Formula; Space group; Method; Result
AlNi₂Sc₃; Fd-3m; r2SCAN; "Sc 3d projected DOS at the Fermi level (states/eV per Sc atom) 0.67; Ni 3d projected DOS at the Fermi level (states/eV per Ni atom) 0.26; Al 3p projected DOS at the Fermi level (states/eV per Al atom) 0.73"
Zn₅Ag₂; R-3m; r2SCAN; "Ag 4d projected DOS at the Fermi level (states/eV per Ag atom) 0.026; Zn 3d projected DOS at the Fermi level (states/eV per Zn atom) 0.004"
CeRhSi2; Cmcm; r2SCAN; "Ce 5d projected DOS at the Fermi level (states/eV per Ce atom) 0.59; Ce 4f projected DOS at the Fermi level (states/eV per Ce atom) 1.99; Rh 4d projected DOS at the Fermi level (states/eV per Rh atom) 0.35; Si 3p projected DOS at the Fermi level (states/eV per Si atom) 0.26"
GaTi₃B₄; Pmmm; r2SCAN; "Ti 3d projected DOS at the Fermi level (states/eV per Ti atom) 0.61; Ga 4s projected DOS at the Fermi level (states/eV per Ga atom) 0.010; Ga 4p projected DOS at the Fermi level (states/eV per Ga atom) 0.15; B 2p projected DOS at the Fermi level (states/eV per B atom) 0.060"
AlIrFe₂; F-43m; r2SCAN; "Fe 3d projected DOS at the Fermi level (states/eV per Fe atom) 0.90; Ir 5d projected DOS at the Fermi level (states/eV per Ir atom) 0.50; Al 3p projected DOS at the Fermi level (states/eV per Al atom) 0.17"
Ir₅TaTi₆; Immm; r2SCAN; "Ti 3d projected DOS at the Fermi level (states/eV per Ti atom) 0.50; Ta 5d projected DOS at the Fermi level (states/eV per Ta atom) 0.32; Ir 5d projected DOS at the Fermi level (states/eV per Ir atom) 0.27"
Pu2C3-type Th₂C₃; -; r2SCAN; "Th 6d projected DOS at the Fermi level (states/eV per Th atom) 0.30; Th 5f projected DOS at the Fermi level (states/eV per Th atom) 0.24; C 2p projected DOS at the Fermi level (states/eV per C atom) 0.22"
ZnMgLa₃; Cmcm; r2SCAN; "La 5d projected DOS at the Fermi level (states/eV per La atom) 1.01; La 4f projected DOS at the Fermi level (states/eV per La atom) 0.11; Zn 3d projected DOS at the Fermi level (states/eV per Zn atom) 0.011"
ordered ScSe₀.₅S₀.₅; P6₃/mmc; r2SCAN; "Sc 3d projected DOS at the Fermi level (states/eV per Sc atom) 0.63; Se 4p projected DOS at the Fermi level (states/eV per Se atom) 0.032; S 3p projected DOS at the Fermi level (states/eV per S atom) 0.020"
MoTi₅; P4/mmm; r2SCAN; "Ti 3d projected DOS at the Fermi level (states/eV per Ti atom) 1.29; Mo 4d projected DOS at the Fermi level (states/eV per Mo atom) 1.26"
Ir₃ZrCa₂; P6₃/mmc; r2SCAN; "Ca 3d projected DOS at the Fermi level (states/eV per Ca atom) 0.34; Zr 4d projected DOS at the Fermi level (states/eV per Zr atom) 0.94; Ir 5d projected DOS at the Fermi level (states/eV per Ir atom) 0.74"
SrMg2In4Al; R-3m; r2SCAN; "Sr 4d projected DOS at the Fermi level (states/eV per Sr atom) 0.51; In 5s projected DOS at the Fermi level (states/eV per In atom) 0.11; In 5p projected DOS at the Fermi level (states/eV per In atom) 0.35; Al 3p projected DOS at the Fermi level (states/eV per Al atom) 0.32"
BiCoLa₄; C2/m; r2SCAN; "La 5d projected DOS at the Fermi level (states/eV per La atom) 0.98; La 4f projected DOS at the Fermi level (states/eV per La atom) 0.11; Co 3d projected DOS at the Fermi level (states/eV per Co atom) 0.46; Bi 6s projected DOS at the Fermi level (states/eV per Bi atom) 0.023; Bi 6p projected DOS at the Fermi level (states/eV per Bi atom) 0.16"
Ba₄Se₃Br; I4/mmm; r²SCAN+rVV10; "Ba 5d projected DOS at the Fermi level (states/eV per Ba atom) 0.50; Se 4p projected DOS at the Fermi level (states/eV per Se atom) 0.030; Br 4p projected DOS at the Fermi level (states/eV per Br atom) 0.017"
Zn₄AuCu; C2/m; r2SCAN; "Cu 3d projected DOS at the Fermi level (states/eV per Cu atom) 0.065; Au 5d projected DOS at the Fermi level (states/eV per Au atom) 0.055; Zn 3d projected DOS at the Fermi level (states/eV per Zn atom) 0.006"
CoTh₂Si₂; C2/m; r2SCAN; "Th 6d projected DOS at the Fermi level (states/eV per Th atom) 0.77; Th 5f projected DOS at the Fermi level (states/eV per Th atom) 0.20; Co 3d projected DOS at the Fermi level (states/eV per Co atom) 0.78; Si 3p projected DOS at the Fermi level (states/eV per Si atom) 0.25"
EuAu2; Imma; r2SCAN; "Eu 5d projected DOS at the Fermi level (states/eV per Eu atom) 0.38; Eu 4f projected DOS at the Fermi level (states/eV per Eu atom) 0.36; Au 5d projected DOS at the Fermi level (states/eV per Au atom) 0.043"
Sr2Pt2In3; C2/m; r2SCAN; "Sr 4d projected DOS at the Fermi level (states/eV per Sr atom) 0.33; Pt 5d projected DOS at the Fermi level (states/eV per Pt atom) 0.19; In 5s projected DOS at the Fermi level (states/eV per In atom) 0.047; In 5p projected DOS at the Fermi level (states/eV per In atom) 0.43"
Sc3Ni2PdGa3; P-62m; r2SCAN; "Sc 3d projected DOS at the Fermi level (states/eV per Sc atom) 0.75; Ni 3d projected DOS at the Fermi level (states/eV per Ni atom) 0.35; Pd 4d projected DOS at the Fermi level (states/eV per Pd atom) 0.19; Ga 4s projected DOS at the Fermi level (states/eV per Ga atom) 0.022; Ga 4p projected DOS at the Fermi level (states/eV per Ga atom) 0.50"
ScNiGa; Pnma; r2SCAN; "Sc 3d projected DOS at the Fermi level (states/eV per Sc atom) 0.63; Ni 3d projected DOS at the Fermi level (states/eV per Ni atom) 0.42; Ga 4s projected DOS at the Fermi level (states/eV per Ga atom) 0.033; Ga 4p projected DOS at the Fermi level (states/eV per Ga atom) 0.50"
Co₁₄La₂B; P4₂/mnm; r2SCAN; "La 5d projected DOS at the Fermi level (states/eV per La atom) 0.50; La 4f projected DOS at the Fermi level (states/eV per La atom) 0.086; Co 3d projected DOS at the Fermi level (states/eV per Co atom) 0.78; B 2p projected DOS at the Fermi level (states/eV per B atom) 0.28"
YGaSi; Imma; r2SCAN; "Y 4d projected DOS at the Fermi level (states/eV per Y atom) 0.27; Ga 4s projected DOS at the Fermi level (states/eV per Ga atom) 0.008; Ga 4p projected DOS at the Fermi level (states/eV per Ga atom) 0.076; Si 3p projected DOS at the Fermi level (states/eV per Si atom) 0.098"
RbPu2F8; C2/m; r²SCAN+U; "Pu 6d projected DOS at the Fermi level (states/eV per Pu atom) 0.020; Pu 5f projected DOS at the Fermi level (states/eV per Pu atom) 3.88; F 2p projected DOS at the Fermi level (states/eV per F atom) 0.048"
Pa₅LiS₈; C2; r2SCAN; "Pa 6d projected DOS at the Fermi level (states/eV per Pa atom) 0.35; Pa 5f projected DOS at the Fermi level (states/eV per Pa atom) 1.24; S 3p projected DOS at the Fermi level (states/eV per S atom) 0.037"
CrSc₂B₆; Pbam; r2SCAN; "Sc 3d projected DOS at the Fermi level (states/eV per Sc atom) 0.32; Cr 3d projected DOS at the Fermi level (states/eV per Cr atom) 0.66; B 2p projected DOS at the Fermi level (states/eV per B atom) 0.065"
TaBe3; R-3m; r2SCAN; Ta 5d projected DOS at the Fermi level (states/eV per Ta atom) 0.59
Sc4Se2S; Cmmm; r2SCAN; "Sc 3d projected DOS at the Fermi level (states/eV per Sc atom) 0.73; Se 4p projected DOS at the Fermi level (states/eV per Se atom) 0.042; S 3p projected DOS at the Fermi level (states/eV per S atom) 0.024"
Al₂Mn₂LaC; P4/mmm; r2SCAN; "La 5d projected DOS at the Fermi level (states/eV per La atom) 0.53; La 4f projected DOS at the Fermi level (states/eV per La atom) 0.063; Mn 3d projected DOS at the Fermi level (states/eV per Mn atom) 0.46; Al 3p projected DOS at the Fermi level (states/eV per Al atom) 0.18; C 2p projected DOS at the Fermi level (states/eV per C atom) 0.18"
In₄Pt₄La₃; Immm; r2SCAN; "La 5d projected DOS at the Fermi level (states/eV per La atom) 0.68; La 4f projected DOS at the Fermi level (states/eV per La atom) 0.086; Pt 5d projected DOS at the Fermi level (states/eV per Pt atom) 0.15; In 5s projected DOS at the Fermi level (states/eV per In atom) 0.038; In 5p projected DOS at the Fermi level (states/eV per In atom) 0.42"
La₈NTe₃S₃; R-3m; r²SCAN+rVV10; "La 5d projected DOS at the Fermi level (states/eV per La atom) 0.45; La 4f projected DOS at the Fermi level (states/eV per La atom) 0.062; N 2p projected DOS at the Fermi level (states/eV per N atom) 0.013; Te 5s projected DOS at the Fermi level (states/eV per Te atom) 0.004; Te 5p projected DOS at the Fermi level (states/eV per Te atom) 0.018; S 3p projected DOS at the Fermi level (states/eV per S atom) 0.023"
Ir₄Sr₂GeSb₃; P-4m2; r2SCAN; "Sr 4d projected DOS at the Fermi level (states/eV per Sr atom) 0.36; Ir 5d projected DOS at the Fermi level (states/eV per Ir atom) 0.41; Ge 4s projected DOS at the Fermi level (states/eV per Ge atom) 0.028; Ge 4p projected DOS at the Fermi level (states/eV per Ge atom) 0.38; Sb 5s projected DOS at the Fermi level (states/eV per Sb atom) 0.021; Sb 5p projected DOS at the Fermi level (states/eV per Sb atom) 0.28"
Zn₃PdLa₄; P4/mmm; r2SCAN; "La 5d projected DOS at the Fermi level (states/eV per La atom) 1.27; La 4f projected DOS at the Fermi level (states/eV per La atom) 0.11; Pd 4d projected DOS at the Fermi level (states/eV per Pd atom) 0.15; Zn 3d projected DOS at the Fermi level (states/eV per Zn atom) 0.021"